Simulation summary

compound; case; method; remark; log10 of the reaction probability per collision from the gas (300 °C, if the layer doesn't block it)
dissociation of adsorbed N2H4 into NH2NH* and H* on Ru(0001) bearing 2.9 trimethylenemethane per nm²; 1.02 nm² cell, tmm: trimethylenemethane; harmonic transition-state theory on optB88-vdW//rev-vdW-DF2; "the same calculation in rev-vdW-DF2 missed its lab check on clean surfaces' barriers; any barrier to entering the layer is left out"; -4.2
CH3CH2OH(ads) → CH2CH2OH(ads) + H(ads) on Ir(111) with 1.9 nm⁻² of preadsorbed hexafluoroacetylacetonate; 1.61 nm² cell, hfac: hexafluoroacetylacetonate; harmonic transition-state theory on RPBE//rev-vdW-DF2; any barrier to entering the layer is left out; -15.9
reaction AlH3(N(CH3)3)* → AlH3* + N(CH3)3* on Mo(110) precovered with 2.3 acac per nm²; 1.75 nm² cell, acac: acetylacetonate; harmonic transition-state theory on RPBE//rev-vdW-DF2; "the layer has a lower arrangement that the search missed; only an estimate, as no saddle converged; may be too fast, as any rise to the separated fragments isn't counted"; 0.0